Computed values

NaAuBr4 (space group I4/mcm); DFT-r2SCAN; high-frequency relative permittivity: 5.41
zirconium vanadate (space group R-3m); DFT-HSE06; high-frequency relative permittivity: 3.27; lowest Γ-point optical vibrational wavenumber: 36 cm^-1; maximum zone-center phonon frequency with LO-TO splitting: 1054 cm^-1; maximum principal value of the zirconium Born effective charge tensor: 8.06 e; maximum principal refractive index n_max: 1.82
Na2Li4Br3Cl3 (space group Cm); DFT-r2SCAN; high-frequency relative permittivity: 2.41; lowest Γ-point optical vibrational wavenumber: 49 cm^-1; maximum zone-center phonon frequency with LO-TO splitting: 394 cm^-1; mean infrared-active phonon frequency: 172 cm^-1
CdI2-type platinum dioxide; DFT-r2SCAN; high-frequency relative permittivity: 7.96